Calculations on Si on B's site next to a vacancy of B in h-BN in P63/mmc (at the measured lattice, charge -3, spin 1/2, about C1 symmetry, nucleus: B with 3 N at 1.42 to 1.47 Å, 3.23 Å from the atom with the most spin) with HSE06 hybrid DFT (remark: in a test radical the isotropic part was over 25% off the all-electron value) yield an isotropic ¹¹B hyperfine coupling constant of -0.81 MHz and a ¹¹B anisotropic hyperfine constant b (A∥ = a + 2b) of 1.02 MHz.